| Crystal | Symmetry | Method | Result |
|---|---|---|---|
| Mn$_3$Fe$_4$ intermetallic | I4/mmm, No. 139 | r2SCAN | minimum Fe–Fe interatomic distance 2.45 Å; minimum Mn–Mn interatomic distance 2.54 Å; shortest Mn–Fe bond length 2.59 Å |
| KUO$_2$(CO$_3$) | P6$_3$/mmc, No. 194 | r²SCAN+U | shortest C–O bond length 1.28 Å; shortest U–O bond length 1.83 Å; shortest K–O bond length 3.04 Å |
| Rh$_4$Ir$_2$Pt$_3$ intermetallic | C2/m, No. 12 | r2SCAN | 11 component of the elastic stiffness tensor in Voigt notation 455 GPa; 12 component of the elastic stiffness tensor in Voigt notation 220 GPa; 13 component of the elastic stiffness tensor in Voigt notation 214 GPa; 22 component of the elastic stiffness tensor in Voigt notation 457 GPa; 23 component of the elastic stiffness tensor in Voigt notation 224 GPa; 33 component of the elastic stiffness tensor in Voigt notation 453 GPa |
| WCrB (tungsten chromium boride) | Pnma, No. 62 | r2SCAN | mean Bader charge on tungsten atoms 0.64 e; mean Bader charge on chromium atoms 0.56 e; mean Bader charge on boron atoms -1.20 e |
| Ta$_2$OsB$_2$ (tantalum osmium boride) | P4/mnc, No. 128 | r2SCAN | V/N 11.9 Å³ per atom |
| C$_6$H$_5$BF$_2$O$_2$ | P2$_1$/c, No. 14 | r2SCAN | r2SCAN-calculated gap in the absence of spin-orbit effects 3.77 eV |
| K$_2$PuI$_4$Cl$_2$ | C2/m, No. 12 | r²SCAN+U | n(K 3p) per atom summed over filled states 6.0; mean energy of the filled potassium 3p states measured from the valence band edge -13.15 eV; n(Pu 6d) per atom summed over filled states 2.4; n(Pu 5f) per atom summed over filled states 5.0; mean energy of the filled plutonium 5f states measured from the valence band edge -2.10 eV; n(I 5p) per atom summed over filled states 5.3 |
| Ca$_2$Cu$_3$Ga$_6$ intermetallic | P$\bar{6}$2m, No. 189 | r2SCAN | interband contribution to ε$_2$ at 0.5 eV 44; interband contribution to ε$_2$ at 0.75 eV 61; interband contribution to ε$_2$ at 1 eV 72; interband contribution to ε$_2$ at 1.25 eV 52; interband contribution to ε$_2$ at 1.5 eV 27; interband contribution to ε$_2$ at 2 eV 19 |
| Ni2In-type Rb2S | P63/mmc | r²SCAN+rVV10 | density-of-states mass of conduction electrons 0.30 m0; N$_C$ (300 K) 4.2e+18 cm^-3; energy distance from the lowest conduction band to the next 1.25 eV; hole effective mass 0.98 m0; valence-band density-of-states effective mass 1.1 m0; effective density of states at the valence band edge at 300 K 2.9e+19 cm^-3 |
| Cd$_2$ZnTe$_2$Se | Cmc2$_1$, No. 36 | r²SCAN+rVV10 | K/G 2.93; longitudinal speed of sound 3.53 km s⁻¹; shear wave velocity 1.71 km s⁻¹; mean acoustic wave velocity 1.92 km s⁻¹; Debye characteristic temperature 184 K; glass limit of κ$_{lat}$ 0.40 W/mK |
| Ni(N2H5)2(SO4)2 | P-1 | r²SCAN+U+rVV10 | calculated smallest valence-to-conduction band separation at the same k-point 4.27 eV |
| Pt$_3$CuAu$_2$ intermetallic | P$\bar{3}$m1, No. 164 | r2SCAN | V/N 15.4 Å³ per atom |
| GaPBr | R$\bar{3}$m, No. 166 | r²SCAN+rVV10 | average atomic basin volume of gallium from Bader analysis 14.2 Å³; average atomic basin volume of phosphorus from Bader analysis 23.7 Å³; average atomic basin volume of bromine from Bader analysis 36.5 Å³ |
| Y$_5$NS$_4$ | I4/mmm, No. 139 | r2SCAN | interband contribution to ε$_2$ at 3 eV 1.4; interband contribution to ε$_2$ at 5 eV 4.7 |
| RbCu2H3Se2O10 | C2/m | r²SCAN+U | heat of formation -1.06 eV/atom |
| Sr3Rh2Ga | Pnma | r2SCAN | mean Bader charge on strontium atoms 1.23 e; mean Bader charge on rhodium atoms -1.75 e; mean Bader charge on gallium atoms -0.21 e |
| BaTe2F10 | C2/c | r²SCAN+rVV10 | K/G 2.15; longitudinal speed of sound 3.34 km s⁻¹; shear wave velocity 1.79 km s⁻¹; mean acoustic wave velocity 2.00 km s⁻¹; Debye characteristic temperature 243 K; glass limit of κ$_{lat}$ 0.64 W/mK |
| LiLaPaN$_3$ (lithium lanthanum protactinium nitride) | Cmcm, No. 63 | HSE06 | calculated smallest valence-to-conduction band separation at the same k-point 2.59 eV; calculated E$_g$^SOC 1.80 eV; calculated direct gap E$_g$,dir with spin-orbit coupling included 2.31 eV |
| HfFeCo$_2$ intermetallic | R$\bar{3}$m, No. 166 | r2SCAN | size of the spin moment per hafnium atom with spin-orbit interaction included 0.38 μ_B; size of the spin moment per cobalt atom with spin-orbit interaction included 1.50 μ_B; total spin magnetic moment with spin-orbit coupling 4.60 μB per formula unit |
| CaCuAlSi2 | I-4m2 | r2SCAN | reflectivity at 450 nm 55 %; reflectivity at 550 nm 48 %; reflectivity at 633 nm 46 %; reflectivity at 650 nm 45 % |
| USr2Tl3Te6 | C2/m | r²SCAN+rVV10 | calculated E$_{gap}$ 0.68 eV |
| YRh$_4$B$_4$ (yttrium rhodium boride) | P4$_2$/nmc, No. 137 | r2SCAN | heat of formation -0.64 eV/atom |
| RbCoAsCl6 | C2 | r²SCAN+U+rVV10 | b-axis hole effective mass 5.0 m0; effective mass of holes in a direction inclined at 10° to [10$\bar{1}$] 5.9 m0; effective mass of holes in a direction inclined at 18° to [101] 7.6 m0 |
| NiSb$_2$F$_8$ | C2/c, No. 15 | r²SCAN+U | mean Bader charge on nickel atoms 1.50 e; mean Bader charge on antimony atoms 2.23 e; mean Bader charge on fluorine atoms -0.75 e |